Calculated properties

(001)-oriented ε-FeSi-type nickel monosilicide surface, 4.5-Å-thick slab
functional: SevenNet-0 (machine-learned potential)
surface energy: 0.74 J/m²